formula & system & theory & remark & log10(k/s⁻¹) from the adsorbed state at 800 °C \\
\hline
H-saturated Si(001)-(2×1) surface & reaction GeH3SiH3(g) + H* → SiH3* + GeH4(g) (exchange with a surface group; the two bonds swap partners) at a surface Ge atom next to Ge, periodic cell with a 2.36 nm² cross section & transition-state theory on r2SCAN+rVV10 & not checked against measurements & 3.4 \\